First-principles data

YAgS₂ (space group P3̄m1) by HSE06 => electron band mass 0.63 m₀
CsBiF₄ (space group P4/mmm) by M11-L => electron band mass 0.59 m₀
Al₂CS (space group I4̄2d) by PBEsol => electron band mass 0.32 m₀
CsTlSnF₆ (space group P312) by PBEsol (remark: doubtful) => electron band mass 2.08 m₀
KBiF₆ (space group P312) by PBEsol => electron band mass 1.73 m₀
CsRbLi2TiSe4 (space group P2) by r2SCAN => electron band mass 1.87 m₀
Cd6S4TeSe (space group Cm) by r2SCAN-L => electron band mass 0.13 m₀
Mg5SSe4 (space group Immm) by r2SCAN+rVV10 (remark: doubtful) => electron band mass 0.31 m₀
RbKNaTaSe4 (space group I-4) by AM05 => electron band mass 1.04 m₀
K₂CaZnSTe₂ (space group Cm) by r2SCAN => electron band mass 0.29 m₀
Al₂Se₅ (space group I4/m) by HSE06 => electron band mass 0.56 m₀
In₂SiGeO₆ (space group P31m) by r2SCAN => electron band mass 0.30 m₀
BaSr₃Mg₂Sb₂As₂ (space group Cm) by vdW-DF => electron band mass 0.15 m₀
K2TeS2 (space group Cmc21) by HISS => electron band mass 0.46 m₀
NaN3 (space group I4/mcm) by r2SCAN => electron band mass 0.98 m₀
HfGeO4 (space group I41/amd) by TASK => electron band mass 0.54 m₀
Zr₃Pt₃Ge₂C (space group I4̄m2) by LDA => electron band mass 0.20 m₀
NaLaSnO₄ (space group P4/nmm) by SOGGA11 => electron band mass 0.47 m₀
ZnTeO4 (space group P2/c) by HISS => electron band mass 0.32 m₀
Ag4ICl3 (space group Pm-3m) by r2SCAN => electron band mass 0.26 m₀
Ge₃S₅Se (space group R3) by vdW-DF2 => electron band mass 0.37 m₀
RbAuH₃ (space group I4/mmm) by optPBE-vdW => electron band mass 0.38 m₀
Sn₂Pb₃SeTe₄ (space group R3m) by optB86b-vdW (remark: doubtful) => electron band mass 0.13 m₀
Ir₂RhP₃I₅Cl (space group Cm) by r2SCAN+D3(BJ) (remark: doubtful: the gap is so narrow that the bands may be inverted) => electron band mass 0.44 m₀